Compound; Symmetry; System; Functional; CBM depth below vacuum [eV]
(001) CsVO5Se surface; P2_1; top layer O, then Se and O, from the bulk band edges; HSE; 3.59
(111) FeSi-type ruthenium monosilicide surface; -; top layer Si, then 3 Ru, from the bulk band edges; HSE; 4.43
(10-14) rhombohedral lanthanum gallate surface; R-3c; top layer O, then LaGaO, from the bulk band edges; HSE; 1.96
(11-1) CoMgP4O12 surface; C2/c; top layer O (out of P2O2), then P, O, O, O and 2 O, from the bulk band edges; r²SCAN+U; 5.06
(11-1) Al2Cu2TeS3 surface; C2; top layer CuAlTeS, then Al, from the bulk band edges; r²SCAN; 3.76
(110) wurtzite-derived magnesium germanium nitride surface; -; top layer MgN, then Mg, from the bulk band edges; r²SCAN; 2.09
(110) B1 strontium sulphide surface; -; top layer SrS, then SrS, from the bulk band edges; r²SCAN+rVV10; 2.03
SrTiSi3O9; P-6c2; (0001) surface, ending in half a plane of SrTi over 3 O, from the bulk band edges; HSE; -0.18
(110) HfGe2O6 surface; C2/c; top layer O, then O and Hf, from the bulk band edges; HSE; 2.48
(11-20) ordered Mg0.5Zn0.5O surface; P3m1; top layer MgZnO2, then MgZnO2, from the bulk band edges; HSE; 2.71
(110) ordered In0.25Al0.75As surface; P-43m; top layer InAlAs2, then As, from the bulk band edges; r²SCAN; 3.57
Cu6Fe2SnS8; P-4m2; (111) surface, ending in Cu4FeS4 over Cu2FeSnS4, from the bulk band edges; r²SCAN; 5.11
Ag(NH3)Br; P21/m; (100) surface, ending in Br over 2 H, from the bulk band edges; r²SCAN+rVV10; 4.30
(001) Cu2Ba4O7 surface; P2_1/c; top layer O, then Ba, O and Cu, from the bulk band edges; r²SCAN; 3.12
(111) C16H20CoN14S2 surface; P-1; top layer S (out of HNS), then CH, HN (out of HNS) and CH2, from the bulk band edges; r²SCAN+rVV10; 3.97
Ca2Ta2O7; Fd-3m; (110) surface, ending in half a plane of O over half a plane of CaTa, half a plane of O and CaTaO3, from the bulk band edges; r²SCAN; 2.75
Tl3PS4 (thallium tetrathiophosphate); Pnma; (011)-oriented surface, top layer S, then Tl, from the bulk band edges; r²SCAN+rVV10; 3.32
(012) SbAsSe3 surface; P2_1/m; top layer Se, then Se and Sb, from the bulk band edges; r²SCAN+rVV10; 4.87
(100) CaFe2O4-type strontium yttrium oxide surface; -; top layer half a plane of Sr, then O, O, Y2O, O, O, Y2O, O, O, 2 Sr and O, from the bulk band edges; r²SCAN; -0.08
(001) RuGaCa2O6 surface; P2_1/c; top layer 2 O, then GaRu, from the bulk band edges; HSE; 4.72
(10-1) Sr6Se5S surface; C2/m; top layer Sr6Se5S, then Sr6Se5S, from the bulk band edges; r²SCAN+rVV10; 2.17
(10-12) PtFeSbO6 surface; P-31c; top layer 2 O, then 2 O and PtSb, from the bulk band edges; HSE; 5.26
minyulite (KAl2(PO4)2(OH)·4H2O); -; (100)-oriented surface, top layer H, then O, from the bulk band edges; r²SCAN+rVV10; 1.11
GeSe2 (germanium diselenide); Ibam; (110)-oriented surface, top layer Se, then Se and 2 Ge, from the bulk band edges; r²SCAN+rVV10; 4.83